Calculated properties

With DFT (PBEsol), we obtain for the (001) surface of Co (space group Fm-3m) (8.7 Å film) an electronic density of states near the Fermi level (within about 0.2 eV) of 1.173 states/eV per atom, a spin polarization near E_F of -74.04 % and a maximum atom-resolved spin moment of 1.845 μB. With DFT (PBE), we obtain for WSiGe(010) (space group Pmmn) (slab thickness = 4.0 Å) an electronic density of states near the Fermi level (within about 0.2 eV) of 1.081 states/eV per atom.